Simulation summary

initially unpassivated rhodium (111) surface with oxygen adsorbed to an areal density of 16.1 atoms/nm², 0.75 nm^2 surface supercell / r²SCAN+rVV10 (remark: from a provisional projection; r2SCAN+rVV10's magnetism here may be an artefact) / mean ICOHP of the intact back bonds to Rh before the modification (surface Rh bonded to 3 O of the added atoms) -1.27 eV / mean ICOHP of the intact back bonds to Rh after the modification (surface Rh bonded to 3 O of the added atoms) -0.89 eV